DFT (r2SCAN) run on FeCo4Ga5 (space group R-3m) finished: calculated band-gap energy = 0.00 eV